compound  symmetry  theory  min. optical phonon freq. at Γ (imag. as negative) [cm⁻¹]
RhIn2  Fm-3m  PET-OMat-S (machine-learned potential)  135.3